Sc₄Sr₃O₉ (R3)
functional: PBEsol, at the ground state's structure
estimated energy separation from the Ce³⁺ 5d state to the conduction band minimum: 0.74 eV